Formula, Symmetry, Case, Theory, Remark, Result
single gas-phase pair of neutral Cs and Os atoms, -, "lowest electronic state found, relative to the separated-atom limit", scalar-relativistic LDA, "not checked against measurements; lacks spin-orbit coupling, which matters here", potential energy of interaction with the atoms 1.2 Å apart 131.6 eV; potential energy of interaction with the atoms 1.3 Å apart 84.13 eV; potential energy of interaction with the atoms 1.4 Å apart 53.40 eV; potential energy of interaction with the atoms 1.5 Å apart 33.58 eV; potential energy of interaction with the atoms 1.6 Å apart 20.53 eV; potential energy of interaction with the atoms 1.8 Å apart 6.283 eV
short-circuited W(110)/Pca2_1-Hf₀.₅Zr₀.₅O₂(001)/W(110) heterostructure, -, "8 cation planes thick, ordered alloy, bcc W strained to fit the film, abrupt single-domain model, polarization counted from cubic fluorite, with La in place of all the outermost cations and 1/2 O removed for each outermost cation at its top interface, at the bottom electrode", LDA on r2SCAN+rVV10 geometries, the same calculation in r2SCAN+rVV10 missed its lab check; includes any change in the interface's bonding, Φ_n(P away from electrode) − Φ_n(P toward electrode) -0.38 eV
rhombohedral LaAlO3, R-3c, Ru on Al's site, DFT-r2SCAN, -, Bader charge of the Ru atom in charge state +3 2.20 e; Bader charge of the Ru atom in charge state +2 2.13 e; Bader charge of the Ru atom in charge state +1 1.85 e; Bader charge of the Ru atom in charge state 0 1.52 e; Bader charge of the Ru atom in charge state -1 1.17 e
gas-phase reaction SiH4 + H2O → SiH3(OH) + H2, -, -, r2SCAN-D4//PBE0-D3(BJ), not checked against measurements; the barrier from the reactants' complex may be much higher, single-step enthalpy of the transition state relative to separated reactants at 298 K 138.8 kJ/mol
tetragonal LaGa₆, "P4/nbm, no. 125", r2SCAN-relaxed structure, LAK, -, ballistic conductance per unit area across the (001) plane 0.145 ×10¹⁵ S/m²; ballistic conductance per unit area across the (100) plane 0.259 ×10¹⁵ S/m²; ballistic conductance per unit area across the (110) plane 0.293 ×10¹⁵ S/m²; ballistic conductance per unit area across the (101) plane 0.229 ×10¹⁵ S/m²; ballistic conductance per unit area across the (111) plane 0.264 ×10¹⁵ S/m²
the gas-phase dissociative electron attachment e⁻ + tBuNH2 → NHtBu⁻ + H, -, parent molecule: tert-butylamine, B2GP-PLYP-D3(BJ)//ωB97X-D3(BJ), not checked against measurements, thermodynamic threshold energy at 0 K 3.46 eV
the gas-phase dissociative ionization e⁻ + Si(SiH3)F3 → Si(SiH3)F2 + F⁺ + 2 e⁻, -, -, r2SCAN-D4//ωB97X-D3(BJ), not checked against measurements, thermodynamic threshold energy at 0 K 24.21 eV
a shorted capacitor of tetragonal (P4mm) BaTiO3 (001) between Al(001) electrodes, -, "16 cation planes thick, ending in TiO2 below and BaO above, fcc Al strained to fit the film, abrupt single-domain model, polarized away from the top interface, at the interface that the polarization points away from", r2SCAN+rVV10, not checked against measurements; an electrode reconstructed, distance between the film's outermost cation plane and the first electrode plane 2.81 Å; buckling of the interfacial electrode plane 1.03 Å; Bader charge per unit area of the electrode half nearer the interface 3.26 e/nm²; ⟨q_Bader⟩ of the film's outermost O atoms -1.58 e; maximum O–cation rumpling at the film's termination (positive for O outward) 0.51 Å
amorphous ZrO₂ film on amorphous Al₂O₃, -, O atom (bonded to 3 Al at 1.78 to 1.84 Å; 3.4 Å from the defect's centre; 4.6 Å into the amorphous Al2O3 from the interface) at an O vacancy (charge +2; 5.2 Å into the amorphous Al2O3 from the interface) in a stack, HSE06 ΔSCF, atoms' shifts narrowly missed their lab check; one small model of the interface; includes a wider rearrangement of the stack; includes this model's interface dipole, O 1s binding energy shift relative to the average inside the defect-free amorphous ZrO₂ 2.07 eV
gaseous c-C5H10⁺, -, "doublet, cation of: cyclopentane", ωB97X-D3(BJ), -, minimum C-H bond length 1.098 Å; longest C–H bond length 1.107 Å; C-C bond length (min.) 1.484 Å; longest C–C bond distance 2.075 Å
tetragonal tungsten disilicide (WSi₂), "I4/mmm, no. 139", "H atoms dispersed at random in the lattice interstices, concentration of 12.2 per 100 host sites, no thermal vibrations, isotropic average", LDA + Kubo-Greenwood on PBEsol geometries, "not checked against measurements; the host has few or slow carriers, so it may be off severalfold", residual resistivity ρ_0 12.6 μΩ·cm; specific residual resistivity of the defects ρ_0/c 1.0 μΩ cm per % of sites
isolated Ir adatom on Ir(111) with 0.25 ML of Mg substituted into the surface layer, -, -, RPBE, not checked against measurements; the added element's arrangement is assumed, adatom migration barrier for hopping in the most favourable direction 1.275 eV; exchange-mechanism migration barrier of the adatom at the surface 0.955 eV